AlCl2 adsorbed on the Mo(111) surface
functional: rev-vdW-DF2
smallest bond length between Al of the adsorbate and Mo of the surface: 2.66 Å
smallest bond length between Cl of the adsorbate and Mo of the surface: 2.48 Å
longest Al-Cl bond length in the adsorbate: 2.37 Å